First-principles data

crystal & space group & system & theory & remark & result \\
\hline
m-hafnium oxide & - & hydrogen-yttrium pair (H_i–Y_Hf), charge +1, spin 1/2, about C1 symmetry, nucleus: Y with 7 O at 2.16 to 2.39 Å, part of the defect, 2.39 Å from the atom with the most spin & DD-PBE0 on HSE06 geometries & - & atomic spin population (Voronoi partitioning) -0.004 electrons \\
wurtzite GaN & P63mc & Mg on Ga's site next to a vacancy of Ga, net spin 1 μB at charge +1 and 0 μB at charge 0 & DFT-r2SCAN & the spin is unsure & ΔQ in the one-dimensional configuration coordinate diagram (+1/0) 1.54 amu^½ Å; largest single-atom relaxation between charge states +1 and 0 0.11 Å \\
reaction of H3PO4 with Si(OH)2F–OSiH3 (model compound for SiO2) that cleaves the Si–O linkage in aqueous solution & - & 2 extra explicit H2O, [etchant] = 1 M, associative pathway & ωB97M-V/C-PCM//B3LYP-D4 & this method missed its lab check & Gibbs energy of activation at 25 °C taken as the largest increase from the reactants or any preceding minimum 54.0 kJ mol⁻¹; per-bond log10 TST rate (rate in s⁻¹) for 1 M etchant at T = 25 °C 3.3 \\
gaseous La(SiH3)3 & - & name: tris(silyl)lanthanum & binary-encounter-Bethe (BEB) theory on G0W0 levels//ωB97X-D3(BJ) & not checked against measurements & total electron-impact ionization cross section at the peak 22.3 Å²; electron energy at which the ionization cross section peaks 54 eV \\
amorphous HfO2 film on a monolayer of WS2 & - & Hf atom (bonded to 6 O at 1.96 to 2.30 Å; 1.9 Å from the defect's centre; 2.2 Å into the amorphous HfO2 from the interface) at an O vacancy (charge +2; 1.1 Å into the amorphous HfO2 from the interface) in a stack & r2SCAN ΔSCF on HSE06+D3(BJ) geometries & atoms' shifts narrowly missed their lab check; one small model of the interface; atoms move off their sites; the defect has rebonded away from its first site; the frozen core made Hf's shifts 21% too large in test molecules & ΔEB(Hf 4f) referenced to the average line position inside the a-HfO2 layer without the defect 0.71 eV \\
gas-phase abstraction SiH(N(CH3)2)3 + O → SiH(N(CH2)(CH3))(N(CH3)2)2 + OH & - & - & transition-state theory with Eckart tunneling on r2SCAN-D4//ωB97X-D3(BJ) & overstated, as the saddle lies below the reactants & common logarithm of the high-pressure limiting rate coefficient in cm³ molecule⁻¹ s⁻¹ at 100 °C -9.2; common logarithm of the high-pressure limiting rate coefficient in cm³ molecule⁻¹ s⁻¹ at 200 °C -9.2; common logarithm of the high-pressure limiting rate coefficient in cm³ molecule⁻¹ s⁻¹ at 300 °C -9.2; common logarithm of the high-pressure limiting rate coefficient in cm³ molecule⁻¹ s⁻¹ at 400 °C -9.2 \\
gaseous FeCpEt(CO)2 & - & name: dicarbonyl(cyclopentadienyl)(ethyl)iron & ωB97M-V//ωB97X-D3(BJ) & not checked against measurements; the double hybrid and the other functionals disagree & EA (adiabatic) 0.26 eV \\
β-Si3N4(0001) with 6.0 OH and 6.0 NH per nm² & - & C atom (bonded to 3 H and C; C-C 1.54 Å) of intact adsorbed AlEt3, coverage 0.67 per nm² & HSE06 ΔSCF on r2SCAN+rVV10 geometries & its lab check passed, but had no case like this; the surface is metastable, as it has a lower form & binding energy Eb of the carbon 1s level with respect to the vacuum level of the surface without adsorbates (calibrated to one measured line) 289.18 eV \\
zinc-blende GaP & F-43m & vacancy of P, net spin 1 μB at charge +2 and 0 μB at charge +1 & DFT-r2SCAN & one charge is never the lowest (negative U); one charge would lose its carrier to a band; such barriers missed their lab check, and real ones can be far lower & classical barrier to hole trapping by the defect in charge state +1, from configuration-coordinate curves 0.24 eV \\
Si–O bond hydrolysis of Si(OH)3-OH in water & - & +4 explicit H2O, pure H2O, associative & ωB97M-V/SMD//B3LYP-D4 & this method missed its lab check & Gibbs free energy of the reactant complex relative to the separated reactants at 25 °C 12.8 kJ mol⁻¹; Gibbs energy change from the separated reactants to the first intermediate (adduct) at 25 °C 87.9 kJ mol⁻¹; ΔG(IM2) relative to isolated reactants (adduct, T = 25 °C) 57.6 kJ mol⁻¹; ΔG(TS3, Si–O cleavage) vs. separated reactants at 25 °C 59.1 kJ mol⁻¹; ΔGPC relative to isolated reactants (T = 25 °C) 11.8 kJ mol⁻¹ \\
amorphous InGaZnO4 with 6.9 OH per nm² & - & band of the O-H stretch of OH bonded to Ga and In (one mode per cell) at the reacting site after the step O-SiH2(NHtBu)* + H2O → O-SiH2(OH)* + tBuNH2 (earlier: SiH2(NHtBu)2 binds at O-H and loses NHtBu as tBuNH2), 1.2 nm² cell & DFT-PBEsol & such values missed their lab check in r2SCAN+rVV10; one small patch, and a learned potential made the glass; the product may have lower forms & harmonic vibrational frequency 3628 cm-1 \\
gaseous HfCp2(OMe) & - & name: bis(cyclopentadienyl)(methoxo)hafnium & binary-encounter-Bethe (BEB) theory on G0W0 levels//ωB97X-D3(BJ) & not checked against measurements & 8 eV total electron ionisation (EI) cross-section 0.822 Å²; 10 eV total electron ionisation (EI) cross-section 2.13 Å²; 12 eV total electron ionisation (EI) cross-section 4.27 Å²; 15 eV total electron ionisation (EI) cross-section 8.13 Å²; 20 eV total electron ionisation (EI) cross-section 15.4 Å²; 30 eV total electron ionisation (EI) cross-section 25.7 Å² \\